Simulation summary

crystal & theory & remark & result \\
\hline
CuSe2(010) covered by YRh2(100) & r2SCAN+rVV10 & - & ideal work of separation (W_sep) 3.59 J m⁻²; closest atomic contact across the interface 2.36 Å; work function difference (YRh2 minus CuSe2) -2.07 eV \\
GaSb(110) covered by MoSi2(101) & r2SCAN+rVV10 & this method failed a lab check: work of separation & ideal work of separation (W_sep) 1.34 J m⁻² \\
N-ended MoN(11−20) (δ-MoN structure) covered by TiN(001) & r2SCAN+rVV10 & - & separation work 1.54 J m⁻²; metal–substrate work of adhesion W_a (not exceeding 2σ_metal) 1.54 J m⁻²; interfacial separation 2.24 Å \\
TiSi2(010) (Cmcm) covered by Ta2N(11-2-1) & r2SCAN+rVV10 & - & ideal work of separation (W_sep) 3.58 J m⁻²; closest atomic contact across the interface 2.48 Å; work function difference (Ta2N minus TiSi2) 0.07 eV \\
P6/mmm NbAu2(11-20) on P63/mmc La(0001) & r2SCAN+rVV10 & - & ideal work of separation (W_sep) 2.98 J m⁻²; closest atomic contact across the interface 2.90 Å; work function difference (NbAu2 minus La) 1.84 eV \\
FeC2N2S2 in bilayer form & r2SCAN+rVV10 & - & work of adhesion (W_ad) 0.22 J m⁻²; shear stiffness 11.8 GPa/nm; interlayer gap between outermost atomic planes 2.691 Å \\
Pna21 MgGeN2(010) on I-42d AgGaTe2(101) & r2SCAN+rVV10 & - & ideal work of separation (W_sep) 0.66 J m⁻²; closest atomic contact across the interface 2.15 Å; interface dipole -0.46 eV \\
P6422 TaSi2(0001) on R-3m PtCoO2(0001) & r2SCAN+rVV10 & - & ideal work of separation (W_sep) 6.88 J m⁻²; closest atomic contact across the interface 2.43 Å; work function difference (TaSi2 minus PtCoO2) -0.88 eV \\
P6/mmm YSi2(10-10) on Pnma SrRuO3(010) & r2SCAN+rVV10 & - & ideal work of separation (W_sep) 3.28 J m⁻²; closest atomic contact across the interface 1.73 Å; work function difference (YSi2 minus SrRuO3) -0.26 eV \\
Fm-3m HoTe(100) on Fd-3m NdPt2(100) & r2SCAN+rVV10 & - & ideal work of separation (W_sep) 1.91 J m⁻²; closest atomic contact across the interface 2.64 Å; work function difference (HoTe minus NdPt2) -0.96 eV \\
I-43d Cu15Si4(100) on I4/mmm Ba2ZrS4(001) & r2SCAN+rVV10 & this method failed a lab check: work of separation & ideal work of separation (W_sep) 1.00 J m⁻² \\
In2Si2O7(110) covered by cubic PbTiO3(100) & r2SCAN+rVV10 & - & ideal work of separation (W_sep) 1.34 J m⁻²; closest atomic contact across the interface 2.06 Å \\
GdTaO4(11-1) covered by HfSiS(001) & r2SCAN+rVV10 & this method failed a lab check: work of separation & ideal work of separation (W_sep) 0.67 J m⁻² \\
Im-3m Ra(111) on Pmn21 Ag3PS4(010) & r2SCAN+rVV10 & this method failed a lab check: work of separation & ideal work of separation (W_sep) 1.98 J m⁻² \\
Si-ended La2SiO5(010) (X1 oxyorthosilicate structure) covered by K(110) & r2SCAN+rVV10 & this method failed a lab check: a work of adhesion's change between two substrates & separation work 0.53 J m⁻²; metal–substrate work of adhesion W_a (not exceeding 2σ_metal) 0.26 J m⁻²; contact angle (CA) 0 ° \\
MgGeO3(110) covered by BaMg2P2(0001) & r2SCAN+rVV10 & - & ideal work of separation (W_sep) 0.82 J m⁻²; closest atomic contact across the interface 1.97 Å; interface dipole -0.18 eV \\
TiS2 in bilayer form & r2SCAN+rVV10 & this method failed a lab check: work of separation & work of adhesion (W_ad) 0.323 J m⁻² \\
Fm-3m CaF2(110) on R-3m Sr3V2O8(01-12) & r2SCAN+rVV10 & - & ideal work of separation (W_sep) 1.09 J m⁻²; closest atomic contact across the interface 2.22 Å; interface dipole -0.76 eV \\
tetragonal PbTiO3(100) covered by BaCu2Se2(001) & r2SCAN+rVV10 & - & ideal work of separation (W_sep) 0.93 J m⁻²; closest atomic contact across the interface 2.52 Å; interface dipole -0.62 eV \\
CaF2(110) covered by Nb4AlC3(0001) & r2SCAN+rVV10 & this method failed a lab check: work of separation & ideal work of separation (W_sep) 0.70 J m⁻² \\
Pbcn Mo2C(101) on P-6m2 MoP(10-11) & r2SCAN+rVV10 & - & ideal work of separation (W_sep) 4.09 J m⁻²; closest atomic contact across the interface 2.20 Å; work function difference (Mo2C minus MoP) -0.04 eV \\
hexagonal CdS(0001)A covered by Cr(111) & r2SCAN+rVV10 & this method failed a lab check: work of separation & ideal work of separation (W_sep) 2.40 J m⁻² \\
PrMg2(100) covered by ZrTe3(001) & r2SCAN+rVV10 & - & ideal work of separation (W_sep) 1.64 J m⁻²; closest atomic contact across the interface 3.08 Å; work function difference (ZrTe3 minus PrMg2) 1.81 eV \\
C2/m TaSb2(20-1) on Ia-3 Gd2O3(110) & r2SCAN+rVV10 & this method failed a lab check: work of separation & ideal work of separation (W_sep) 0.75 J m⁻² \\